| formula | space group | system | theory | remark | result |
|---|---|---|---|---|---|
| PtAgCu$_{2}$ | I4/mmm | (100) face, 8.0 Å thick | HSE03 | doubtful | density of states within about 0.2 eV of the Fermi level 0.279 states/eV per atom |
| YNiAl$_{4}$Ge$_{2}$ | R$\bar{3}$m | - | DFT-PBEsol | - | density of states within about 0.2 eV of the Fermi level 0.207 states/eV per atom; shear modulus (Hill average) 59.32 GPa; Young's modulus (Hill average) 146.8 GPa; elastic constant C11 178.3 GPa; elastic constant C12 59.78 GPa; elastic constant C13 49.35 GPa |
| TaNiGe | Pnma | (001) face, 10.7 Å thick | DFT-PBEsol | - | density of states within about 0.2 eV of the Fermi level 0.738 states/eV per atom |
| HfTi$_{3}$P$_{2}$ | I4mm | (100) face, 7.2 Å thick | DFT-PBEsol | - | density of states within about 0.2 eV of the Fermi level 1.088 states/eV per atom |
| Mg2ScCu | I4/mmm | - | DFT-HSE06 | - | density of states within about 0.2 eV of the Fermi level 0.570 states/eV per atom |
| MnP-type RhGe | - | - | DFT-r2SCAN | - | density of states within about 0.2 eV of the Fermi level 0.454 states/eV per atom |
| Ca2AlSi | Amm2 | (010) surface, 19.9 Å film | r2SCAN+D3(BJ)-ATM | - | density of states within about 0.2 eV of the Fermi level 0.367 states/eV per atom |
| BaSrGe$_{3}$ | Cmcm | (001) face, 10.5 Å thick | DFT-r2SCAN | - | density of states within about 0.2 eV of the Fermi level 0.384 states/eV per atom |
| BaMgAg | I4/mmm | (100) surface, 7.1 Å film | DFT-r2SCAN | - | density of states within about 0.2 eV of the Fermi level 0.690 states/eV per atom |
| Hf$_{6}$Zr$_{2}$N | Fm$\bar{3}$m | (111) face, 5.1 Å thick | DFT-HSE06 | - | density of states within about 0.2 eV of the Fermi level 1.023 states/eV per atom |
| Ti2NiAs | P21/m | (010) surface, 3.6 Å film | SG4 | - | density of states within about 0.2 eV of the Fermi level 1.469 states/eV per atom |
| Ni$_{8}$SnAs$_{2}$ | P$\bar{1}$ | (100) face, 8.2 Å thick | DFT (LDA) | - | density of states within about 0.2 eV of the Fermi level 0.830 states/eV per atom |
| MoPt$_{2}$SiGe$_{2}$ | Pmc2$_{1}$ | (010) face, 9.3 Å thick | DFT-HSE06 | - | density of states within about 0.2 eV of the Fermi level 0.344 states/eV per atom |
| Mg$_{5}$Y | P4/mmm | (101) face, 13.3 Å thick | DFT-HSE06 | - | density of states within about 0.2 eV of the Fermi level 0.575 states/eV per atom |
| MgIn$_{2}$ | C2/c | (001) face, 20.6 Å thick | vdW-DF3-opt2 | - | density of states within about 0.2 eV of the Fermi level 0.388 states/eV per atom |
| In$_{2}$GaAs$_{2}$Sb | P$\bar{3}$m1 | (10$\bar{1}$0) face, 10.2 Å thick | v2-sregTM | doubtful | density of states within about 0.2 eV of the Fermi level 0.331 states/eV per atom |